A neutral vacant copper site (site 2 of 2) in Pd2Cu3 [C2/m] (periodic cell with 30 atoms) was studied in r2SCAN meta-GGA, where its DOS within ~0.4 eV of EF equals 0.394 states/eV per atom.
A platinum dopant on a titanium site in Ti3Ni4 [R-3] (1/12 substitution) was studied in HSE06 hybrid DFT, where its DOS within ~0.4 eV of EF equals 0.505 states/eV per atom.
A sulfur dopant on an oxygen site (site 2 of 2) in Ag3Cd2BiO6 [C2/m] (1/18 substitution) was studied in r2SCAN meta-GGA (remark: doubtful: the average over energy may be far from the value at the Fermi level itself, and can even change the other way), where its DOS within ~0.4 eV of EF equals 0.204 states/eV per atom.
Within r2SCAN meta-GGA, ordered NbMo0.5W1.5CrN2 [I4mm] is found to have a DOS within ~0.4 eV of EF of 0.399 states/eV per atom, an electron spin polarization in an energy window around EF of 11.35 %, a largest atomic spin magnetic moment of 2.516 μB and a formation energy referenced to the P4mm phases of NbMo2CrN2 and NbW2CrN2 of -3.024 meV/atom.
A bismuth dopant on a germanium site in a sheet of TaGeTe4 (1/6 substitution) was studied in HSE06 hybrid DFT (remark: doubtful: the cells may differ in a second way, such as a distortion that only some of them made, so their differences needn't come from the stated change), where its DOS within ~0.4 eV of EF equals 0.205 states/eV per atom.
Within AM05, an indium dopant on a gallium site in La6AuGa [C2/m] (1/4 substitution) (remark: doubtful: the cells may differ in a second way, such as a distortion that only some of them made, so their differences needn't come from the stated change) is found to have a DOS within ~0.4 eV of EF of 1.261 states/eV per atom.
Within DFT (PBEsol), a zirconium dopant on an yttrium site in Mg2Y [I4_1/amd] (1/8 substitution) is found to have a DOS within ~0.4 eV of EF of 0.995 states/eV per atom.
Hf3Si [I4/mmm] was studied in DFT-LDA, where its DOS within ~0.4 eV of EF equals 0.882 states/eV per atom.
ordered Zr2Co2Al0.5Ga0.5 [C2/m] was studied in DFT (PBEsol) (remark: doubtful: it relaxed to a cell whose proportions differ from the given one's by over 8%), where its DOS within ~0.4 eV of EF equals 0.943 states/eV per atom and its formation energy referenced to the Immm phases of Zr2Co2Al and Zr2Co2Ga equals -0.298 meV/atom.
Within r²SCAN-L, Br substituting for Te (next to 3 Ti) in ZrTiSe2Te2 [P3m1] (1 in 8) is found to have a DOS within ~0.4 eV of EF of 0.544 states/eV per atom.
Within r²SCAN+D3(BJ), a neutral carbon interstitial defect in Ti4ZnN2 [Cmcm] (periodic cell with 42 atoms) is found to have a DOS within ~0.4 eV of EF of 0.413 states/eV per atom.
Within HSE12s, ordered Hf0.5Ti0.5Pd2Al [P-6m2] is found to have a DOS within ~0.4 eV of EF of 0.469 states/eV per atom.
Within WC, Sr6CuAg5Zn6 [P-62m] is found to have a DOS within ~0.4 eV of EF of 0.615 states/eV per atom.
Within DFT-LDA, a gallium dopant on a zinc site (8-fold site) in Ir2AuZn3 [C2/m] (1/12 substitution) is found to have a DOS within ~0.4 eV of EF of 0.231 states/eV per atom.
gamma-Ti3O5 [C2/c] was studied in MGGAC, where its DOS within ~0.4 eV of EF equals 0.647 states/eV per atom.
ordered PtS0.25SeTe0.75 [P1] was studied in rVV10, where its DOS within ~0.4 eV of EF equals 0.344 states/eV per atom.